polar Pca2₁ phase of HfO2 with 3.12 cat.% Sr and compensating vacancies on 1.56% of O sites, single-domain (111) epitaxial film at +3% in-plane biaxial strain, single Hf31SrO63 SQS, 1 ∥ long axis, 3 ∥ polarization defined relative to the fluorite phase by r²SCAN (remark: not checked against measurements; functionals disagree widely) => piezoelectric constant d33,f of a clamped film (along its normal) -2.58 pm/V
AlN(0001) (0.75 ML NH2 and 0.25 ML NH3 filling the Al top sites) + 1.0 HF adsorbed per nm², reaction HF(g) → HF(surface, split or whole), 1.00 nm² surface cell by RPBE//r2SCAN+rVV10 (remark: not checked against measurements; the polar slab has an unscreened field) => mean reaction energy (from zero up to this coverage) -1.76 eV
an adlayer of CH3 on Al-terminated Al3Ti(110), 1.4 nm² cell by r2SCAN+rVV10//rev-vdW-DF2 (remark: not checked against measurements; the surface itself rearranges; at best metastable in rev-vdW-DF2; may be far too high, as forms that rebuild the surface were set aside) => mean adsorption energy per adsorbate (negative if bound) (11.4 per nm²) -1.46 eV, mean adsorption energy per adsorbate (negative if bound) (12.9 per nm²) -1.29 eV, mean adsorption energy per adsorbate (negative if bound) (13.6 per nm²) -1.24 eV
the gas-phase reaction IrI → Ir + I by a collision-limit estimate on ωB97M(2)//PBE0-D3(BJ) (remark: not checked against measurements; spin-orbit coupling is treated only roughly) => log10 of an upper bound on the high-pressure rate constant in s⁻¹ (200 °C) -13.7, log10 of an upper bound on the high-pressure rate constant in s⁻¹ (300 °C) -8.7, log10 of an upper bound on the high-pressure rate constant in s⁻¹ (400 °C) -5.3
Cu(111) (clean surface), RuO4 adsorbed on a full inhibitor layer of 3-hexyne (bound by hexyne → C6H9* + ½ H2; 2.7 per nm²), less one molecule per cell,, 1.48 nm² supercell by optB88-vdW//r2SCAN+rVV10 (remark: not checked against measurements) => molecular adsorption energy (negative if bound) -2.64 eV
the reaction BH2OC(CH3)(CHC(CH3)(O))* → BHOC(CH3)(CHC(CH3)(O))* + H* on Ni(111) by r2SCAN+rVV10//rev-vdW-DF2 (remark: not checked against measurements) => reaction energy (each species adsorbed separately) -0.29 eV
extra In atom in organosilicate glass (SiCOH) with one methyl group to three Si, in the +1 charge state, mean over the most stable site of each cell by r²SCAN (remark: the glass is a bond-switching model) => Bader charge of In 0.90 e, net spin moment 0 μB
gas-phase dissociative ionization e⁻ + LiCp → Li⁺ + Cp + 2 e⁻ by B2GP-PLYP-D3(BJ)//ωB97X-D3(BJ) (remark: not checked against measurements) => thermochemical threshold energy at 0 K 9.12 eV
the aqueous reaction H3PO4 + H8O12Si4 (SMILES O[Si]1(O)O[Si](O)(O)O[Si](O)(O)O[Si](O)(O)O1) → Si(OH)2(OP(O)(OH)2)(OSi(OH)2(OSi(OH)2(OSi(OH)3))), undissociated molecules at 1 mol/L in pure water, no explicit solvent by ωB97M-V/SMD//B3LYP-D4 (remark: checked against only a few measurements) => Gibbs energy of reaction at 25 °C 1.4 kJ/mol, electronic energy of reaction -60.6 kJ/mol
substitutional Sb at the Co site 0.7 Å below the Si-terminated CoSi2(111) surface, Sb displaced from the lattice site after relaxation by rev-vdW-DF2 (remark: this method missed its lab check on pure metals; the thin clean slab is slightly more stable with its upper planes slid) => substitution energy (Sb taken from gaseous SbH3 minus 3/2 H2, Co returned to ferromagnetic solid Co) -0.41 eV
B4C (boron carbide) in Cm, point defect Cu_i, under the most favourable growth conditions for the dopant, Δμ_Cu = 0 eV relative to the elemental phase by r2SCAN with HSE06 band edges (remark: a lower state may be missing; not checked against measurements) => formation energy with Fermi level at valence band top (charge +2) 2.39 eV, formation energy with Fermi level at valence band top (charge +1) 1.74 eV, formation energy with Fermi level at valence band top (charge 0) 5.13 eV, formation energy with Fermi level at valence band top (charge -1) 7.83 eV, formation energy with Fermi level in mid gap 3.64 eV
single gas-phase pair of neutral Cs and Ta atoms, head-on impact, CM-frame energies, lowest electronic state obtained by scalar-relativistic Hartree-Fock (remark: not checked against measurements; lacks spin-orbit coupling, which matters here) => distance of closest approach (at 1 eV) 2.672 Å, distance of closest approach (at 3 eV) 2.288 Å, distance of closest approach (at 10 eV) 1.944 Å, distance of closest approach (at 30 eV) 1.634 Å, distance of closest approach (at 100 eV) 1.304 Å
bare W(110), reaction HfCpCl3 → Hf(C5H5)Cl2* + Cl* (HfCpCl3 = trichloro(cyclopentadienyl)hafnium) at a full inhibitor layer of aniline (bound by aniline → C6H6N* + ½ H2; 2.0 per nm²), 1.48 nm² cell, gas at 10 Pa by transition-state theory on optB88-vdW//r2SCAN+rVV10 (remark: not checked against measurements; from a constrained structure, not a true saddle; with estimated vibrations) => log10 of the rate constant of the reaction from the adsorbed state in s⁻¹ (250 °C) 12.5
HfO2(-111) (monoclinic, hydroxylated, 2.3 terminal OH nm⁻² + 2.3 bridging OH nm⁻²), O atom (in CH3O3S; bonded to S, and to Hf of the surface; one of 2 alike) of the adsorbed product of the step OH* + MeSO3H → O3SMe* + H2O, adsorption density 0.76 nm⁻² by PBEsol ΔSCF on r2SCAN+rVV10 geometries (remark: its lab check passed, but had no case like this; the product may have lower forms) => core-level O 1s binding energy (from the vacuum level of the adsorbate-free surface, calibrated to one measured line) 537.46 eV, core-level O 1s binding-energy shift (relative to the substrate's own line) 2.11 eV
gas-phase dissociative electron attachment e⁻ + SiMe3(SH) → SiMe3⁻ + SH by PBE0-D3(BJ)//ωB97X-D3(BJ) (remark: not checked against measurements) => thermochemical threshold energy at 0 K 3.23 eV
gas-phase reaction Si(CH3)3(N(CH3)2) + Si(O)(OSiH3)2 → Si(CH3)3(OSi(OSiH3)2(N(CH3)2)), second reactant: a molecular model of a silanone, which is an Si=O; surface modeled: silica by PBE0-D3(BJ)//ωB97X-D3(BJ) (remark: not checked against measurements) => reaction enthalpy at 298 K -335.8 kJ/mol
NbIr3 in Pm-3m, r2SCAN lattice parameters and atomic positions by LAK + Boltzmann transport with a constant mean free path (remark: not checked against measurements) => transverse orbital magnetoresistance Δρ/ρ (averaged over three axes, with field times mean free path at 100 T nm) 0.37 %, transverse orbital magnetoresistance Δρ/ρ (averaged over three axes, with field times mean free path at 1000 T nm) 23 %, longitudinal orbital magnetoresistance Δρ/ρ (averaged over three axes, with field times mean free path at 100 T nm) 0.044 %, longitudinal orbital magnetoresistance Δρ/ρ (averaged over three axes, with field times mean free path at 1000 T nm) 1.1 %
one added water molecule (whole or as two hydroxyls) in amorphous In-Zn oxide (In:Zn = 1:2), at a site beside a void where it rests at charge 0 as two hydroxyls, with O bonded to Zn at 2.07 Å, Zn at 2.09 Å, In at 2.19 Å, and O bonded to Zn at 2.17 Å, In at 2.20 Å, Zn at 2.21 Å by DD-PBE0 (remark: a learned potential made the glass; not checked against measurements, and a related check on crystals missed; one site in one model) => energy as two hydroxyls less that as the whole molecule -0.64 eV
gaseous P(NiPr2)3 by PBE0-D3(BJ) => P-N distance (centre to ligand) 1.710 Å, intrinsic atomic orbital charge on the central P 0.88 e, Bader charge on the central P 2.14 e
formation of the SH⁻ fragment ion from gas-phase Nb(SH)4⁻ by neutral loss of Nb(SH)3 by ωB97M-V//ωB97X-D3(BJ) (remark: not checked against measurements; a ground state's spin is unsure) => dissociation energy at 0 K 3.11 eV
Lu5Au2Te2 in Cmce, r2SCAN-relaxed structure, b < c < a by GGA-PBEsol (remark: without dispersion, so weakly bound layers or chains may lie too far apart) => ballistic conductance per area (across the (001) plane) 0.303 ×10¹⁵ S/m², ballistic conductance per area (across the (100) plane) 0.153 ×10¹⁵ S/m², ballistic conductance per area (across the (010) plane) 0.243 ×10¹⁵ S/m², ballistic conductance per area (across the (110) plane) 0.230 ×10¹⁵ S/m², ballistic conductance per area (across the (101) plane) 0.276 ×10¹⁵ S/m², ballistic conductance per area (across the (011) plane) 0.270 ×10¹⁵ S/m²
single Mg atom on free-standing graphene with a divacancy, 4 rim atoms replaced by N and O in turn by rev-vdW-DF2 on r2SCAN+rVV10 geometries (remark: the same calculation in r2SCAN+rVV10 missed its lab check) => binding energy (at its deepest site, against the free atom, positive if bound) 2.85 eV, energy relative to an adatom on the pristine sheet (at its deepest site) -2.70 eV
an adlayer of SiH3 on Mo(321), 1.11 nm² cell by rev-vdW-DF2 (remark: at best metastable in rev-vdW-DF2) => work function (3.6 per nm²) 4.63 eV, mean Bader charge per adsorbate (3.6 per nm²) -0.52 e, work function (4.5 per nm²) 4.66 eV, mean Bader charge per adsorbate (4.5 per nm²) -0.52 e, work function (5.4 per nm²) 4.63 eV, mean Bader charge per adsorbate (5.4 per nm²) -0.47 e
thermal ALD of Ru on Ru(0001) from Ru(cymene)(tmm), then HCOOH, doses: 10 Pa for 2 s then 100 Pa for 10 s, with 5 s purges, cymene: p-cymene, tmm: trimethylenemethane by a mean-field microkinetic model on optB88-vdW//rev-vdW-DF2 (worse than guessing on published processes) (remark: this model missed its lab check; the model has no sink for the precursor's carbon, so any that stays limits growth; no growth of Ru, with solid C favoured; that may be false, as this functional puts deposition too far uphill; not yet steady) => net Ru growth per cycle (100 °C) 0.0089 atoms/nm²